CCSD(T) with measured sublimation enthalpies run on reaction PtF6(g) + 3 chd(g) → Pt(s) + 3 C6H6(g) + 6 HF(g), chd: 1,3-cyclohexadiene finished: Δ_rH(298 K) = -12.20 eV
ωB97M(2) with measured sublimation enthalpies and rev-vdW-DF2's formation energy of the solid run on reaction 2 AlH3(N(CH3)3)(g) + NiCp(NO)(g) → NiAl(s) + AlCp(g) + 2 N(CH3)3(g) + 1/2 H2(g) + NH3(g) + H2O(g) (remark: the same calculation in ωB97M-V missed its lab check) finished: Δ_rH(298 K) = -3.06 eV
ωB97M(2) with measured sublimation enthalpies and rev-vdW-DF2's formation energy of the solid run on reaction 2 Ni(tmeda)Cl2(g) + 7 Al(C2H5)3(g) → Ni2Al3(s) + 4 Al(C2H5)2Cl(g) + 2 tmeda(g) + 13 C2H4(g) + 13/2 H2(g), tmeda: tetramethylethylenediamine (remark: the same calculation in ωB97M-V missed its lab check) finished: Δ_rH(298 K) = 5.72 eV
ωB97M-V with measured sublimation enthalpies run on reaction Mo(PhEt)2(g) → Mo(s) + PhEt(g) + cyclo[C(CHCH2)CHCHCHCHCH](g) + H2(g), PhEt: ethylbenzene (remark: this method missed its lab check) finished: Δ_rH(298 K) = -0.68 eV
CCSD(T) with measured sublimation enthalpies and rev-vdW-DF2's formation energy of the solid run on reaction Sc(N(CH3)2)3(g) + 1/3 Si3H8(g) → ScSi(s) + 3 CH3NCH2(g) + 17/6 H2(g) finished: Δ_rH(298 K) = 2.11 eV
ωB97M(2) with measured sublimation enthalpies and rev-vdW-DF2's formation energy of the solid run on reaction 2 Co(iPr-amd)2(g) + SiCl4(g) → Co2Si(s) + 4 CH3CH(CH3)NC(CH3)NC(CH3)CH3(g) + 4 HCl(g), iPr-amd: N,N'-diisopropylacetamidinate (remark: the same calculation in ωB97M-V missed its lab check) finished: Δ_rH(298 K) = 4.01 eV
ωB97M-V with measured sublimation enthalpies and rev-vdW-DF2's formation energy of the solid run on the reaction 2 [RuF5]2(g) + 16 SiH3Cl(g) → Ru4Si3(s) + 5 SiF4(g) + 8 SiCl2(g) + 24 H2(g) (remark: this method missed its lab check) finished: Δ_rH(298 K) = -39.17 eV
CCSD(T) with measured sublimation enthalpies and rev-vdW-DF2's formation energy of the solid run on the reaction NbH3Cp2(g) + 2 SiH3N(CH3)2(g) → NbSi2(s) + 2 CpH(g) + 2 CH3NCH2(g) + 9/2 H2(g) finished: Δ_rH(298 K) = 1.70 eV
ωB97M-V with measured sublimation enthalpies run on reaction Ru(hfac)2(CO)2(g) + CH3CH(CH3)OH(g) → Ru(s) + 2 Hhfac(g) + CH3C(CH3)O(g) + 2 CO(g), Hhfac: hexafluoroacetylacetone (enol), hfac: hexafluoroacetylacetonate (remark: this method missed its lab check) finished: Δ_rH(298 K) = 1.55 eV
ωB97M(2) with measured sublimation enthalpies and rev-vdW-DF2's formation energy of the solid run on reaction 5 TiCpCl3(g) + 3 SiCl4(g) + 16 H2(g) → Ti5Si3(s) + 5 CpH(g) + 27 HCl(g) (remark: the same calculation in ωB97M-V missed its lab check) finished: Δ_rH(298 K) = 25.06 eV
ωB97M(2) with measured sublimation enthalpies run on reaction Ir(CH2CHCH2)(CO)3(g) + 1/3 NH3(g) → Ir(s) + 3/2 C2H2(g) + 3 CO(g) + 3/2 H2(g) + 1/6 N2(g) (remark: the same calculation in ωB97M-V missed its lab check) finished: Δ_rH(298 K) = 5.04 eV
CCSD(T) with measured sublimation enthalpies and rev-vdW-DF2's formation energy of the solid run on reaction Ni(acac)2(g) + 1/2 Si2Cl6(g) + 9/2 H2(g) → NiSi(s) + 2 CH2CHCHCCH2(g) + 3 HCl(g) + 4 H2O(g), acac: acetylacetonate finished: Δ_rH(298 K) = 3.97 eV
ωB97M-V with measured sublimation enthalpies run on reaction Zn(C2H5)2(g) + 1/3 [CuI]3(g) → Cu(s) + Zn(C2H5)I(g) + 1/2 C2H4(g) + 1/2 C2H6(g) (remark: this method missed its lab check) finished: Δ_rH(298 K) = -0.88 eV
ωB97M-V with measured sublimation enthalpies run on the reaction Ni(CH2CHCH2)Cp(g) + 8 NH3(g) → Ni(s) + 8 HCN(g) + 13 H2(g) (remark: this method missed its lab check) finished: Δ_rH(298 K) = 12.72 eV
ωB97M(2) with measured sublimation enthalpies and rev-vdW-DF2's formation energy of the solid run on reaction 2 Ni(EtCp)2(g) + SiH2I2(g) → Ni2Si(s) + 4 cyclo[C(CHCH3)CHCHCHCH](g) + 3 H2(g) + I2(g) (remark: the same calculation in ωB97M-V missed its lab check) finished: Δ_rH(298 K) = 4.65 eV
ωB97M(2) with measured sublimation enthalpies run on reaction CoCp(CO)2(g) + 1/6 (CH3)2NNH2(g) → Co(s) + CpH(g) + 1/3 HCN(g) + 2 CO(g) (remark: the same calculation in ωB97M-V missed its lab check) finished: Δ_rH(298 K) = 3.30 eV